Simulation summary

Compound; Symmetry; System; Method; Result
CoPt₃Ni₄; Imm2; -; GGA-PBEsol; "D(E) averaged from about 0.2 eV below to about 0.2 eV above EF 1.324 states/eV per atom; near-EF spin polarization -59.71 %; maximum atom-resolved spin moment 1.892 μ_B"
Mg3Pd4Al2; P-3m1; -; HSE12s+SOC; D(E) averaged from about 0.2 eV below to about 0.2 eV above EF 0.290 states/eV per atom
IrNi5CuAg; Immm; -; r²SCAN; "D(E) averaged from about 0.2 eV below to about 0.2 eV above EF 0.973 states/eV per atom; near-EF spin polarization -56.47 %; maximum atom-resolved spin moment 0.716 μ_B"
Ti₃Te₄; C2/m; at a pressure of 1.5 GPa; r²SCAN; D(E) averaged from about 0.2 eV below to about 0.2 eV above EF 0.783 states/eV per atom
rock-salt InSb; Fm-3m; -; HSE; "D(E) averaged from about 0.2 eV below to about 0.2 eV above EF 0.529 states/eV per atom; average electron speed at the Fermi level 11.74 10⁵ m/s"
LiScInAl; Pmmm; -; AM05; "D(E) averaged from about 0.2 eV below to about 0.2 eV above EF 0.386 states/eV per atom; average electron speed at the Fermi level 6.140 10⁵ m/s"
WRu2Ni3Al4; P4mm; -; AM05; D(E) averaged from about 0.2 eV below to about 0.2 eV above EF 0.621 states/eV per atom
Ti₂ZnRh₅; I4/mmm; -; GGA-PBEsol; D(E) averaged from about 0.2 eV below to about 0.2 eV above EF 0.659 states/eV per atom
Sr2Pd3ZnGa4; P-4m2; -; AM05; D(E) averaged from about 0.2 eV below to about 0.2 eV above EF 0.534 states/eV per atom
MgZr₃Pt₂; P4/mmm; -; r²SCAN; "D(E) averaged from about 0.2 eV below to about 0.2 eV above EF 0.875 states/eV per atom; G_VRH 33.29 GPa; Young's modulus (Voigt–Reuss–Hill average) 91.81 GPa; elastic modulus C11 170.7 GPa; elastic modulus C12 132.1 GPa; elastic modulus C13 99.99 GPa"
Sr2Cu2Al; R-3m; -1.2% biaxial strain in the (0001) plane; DFT-LDA; D(E) averaged from about 0.2 eV below to about 0.2 eV above EF 0.665 states/eV per atom
Fe₂Pd₃Ni₃; Pmmm; (001) in-plane biaxial strain of -3%; HISS; "D(E) averaged from about 0.2 eV below to about 0.2 eV above EF 0.242 states/eV per atom; near-EF spin polarization -25.83 %; maximum atom-resolved spin moment 3.527 μ_B"
Ta3Ag; Cmmm; at 8 GPa; MGGAC; "D(E) averaged from about 0.2 eV below to about 0.2 eV above EF 0.757 states/eV per atom; average electron speed at the Fermi level 4.169 10⁵ m/s"
ZrHf₂Al₄; I4/mmm; -; SG4; D(E) averaged from about 0.2 eV below to about 0.2 eV above EF 0.580 states/eV per atom
MoCo; Pnma; -; LDA (VWN); D(E) averaged from about 0.2 eV below to about 0.2 eV above EF 1.148 states/eV per atom
NbSn₂S₆; C2/m; ε_[001] = -1.5%, uniaxial; SOGGA; D(E) averaged from about 0.2 eV below to about 0.2 eV above EF 0.225 states/eV per atom